First-principles data

[r²SCAN] Zr2ZnAl3 [R-3m, no. 166]: lowest principal value of ρe-ph at 300 K from the r2SCAN functional = 21.39 uOhm cm
[r²SCAN] LaZnSn [P-6m2]: lowest principal value of ρe-ph at 300 K from the r2SCAN functional = 106.12 uOhm cm, ratio of the largest to the smallest principal resistivity calculated with r2SCAN = 1.23, phonon-limited resistivity at 77 K from the Ziman formula (r2SCAN) = 23.73 uOhm cm, temperature coefficient of the phonon-limited resistivity at 300 K in r2SCAN = 0.344 % per K, r2SCAN Drude scattering time τ at 300 K = 9.1 fs, r2SCAN plasma frequency = 2.18 eV
[r²SCAN] BaIn4 [I4/mmm]: lowest principal value of ρe-ph at 300 K from the r2SCAN functional = 22.10 uOhm cm, ratio of the largest to the smallest principal resistivity calculated with r2SCAN = 2.86, phonon-limited resistivity at 77 K from the Ziman formula (r2SCAN) = 6.41 uOhm cm, temperature coefficient of the phonon-limited resistivity at 300 K in r2SCAN = 0.34 % per K, τ_Drude(300 K) = 11.4 fs, r2SCAN plasma frequency = 3.90 eV
[r²SCAN] YbRu2As2 [I4/mmm, no. 139]: lowest principal value of ρe-ph at 300 K from the r2SCAN functional = 11.70 uOhm cm, ratio of the largest to the smallest principal resistivity calculated with r2SCAN = 1.86, phonon-limited resistivity at 77 K from the Ziman formula (r2SCAN) = 2.92 uOhm cm, temperature coefficient of the phonon-limited resistivity at 300 K in r2SCAN = 0.358 % per K, r2SCAN Drude scattering time τ at 300 K = 25.4 fs, r2SCAN plasma frequency = 3.38 eV